DFT results

compound & system & method & remark & result \\
\hline
trisilylamine adsorbed on Ge(100)-(2×1), with one OH and one H on each dimer, and every OH on the same side of the row & non-dissociative adsorption, θ = 0.78 nm⁻² & ωB97M-V//r2SCAN+rVV10 & not checked against measurements; at best metastable, as a reacted form is lower in r2SCAN+rVV10 & adsorption energy (negative if bound) -0.73 eV \\
adsorbed MoO$_2$Br$_2$ on Mo(110) with preadsorbed Al at 14.3 atoms/nm² & supercell area of 1.12 nm² & optB88-vdW//rev-vdW-DF2 & the same calculation in rev-vdW-DF2 missed its lab check on clean surfaces; an adsorbed state may be short-lived; it may split as it lands & adsorption energy (negative if bound) -3.94 eV; change in adsorption energy from the clean surface (positive if weaker) 1.44 eV \\